DFT results

Compound & Symmetry & Method & Result \\
\hline
AuInBi & No. 12 & r²SCAN+rVV10 & Au 5d partial density of states at the Fermi level per eV per Au atom 0.067; In 5s partial density of states at the Fermi level per eV per In atom 0.064; In 5p partial density of states at the Fermi level per eV per In atom 0.22; Bi 6s partial density of states at the Fermi level per eV per Bi atom 0.026; Bi 6p partial density of states at the Fermi level per eV per Bi atom 0.54 \\
TaW2Mo8 & C2/m & DFT (r2SCAN) & Ta 5d partial density of states at the Fermi level per eV per Ta atom 0.31; W 5d partial density of states at the Fermi level per eV per W atom 0.33; Mo 4d partial density of states at the Fermi level per eV per Mo atom 0.40 \\